Simulation summary

formula, symmetry, method, interband ε2 (0.5 eV), interband ε2 (0.75 eV), interband ε2 (1 eV), interband ε2 (1.25 eV), interband ε2 (1.5 eV), interband ε2 (2 eV)
intermetallic ScTa2Pt9, "P4/mmm, no. 123", r2SCAN meta-GGA, 27, 15, 15, 29, 31, 28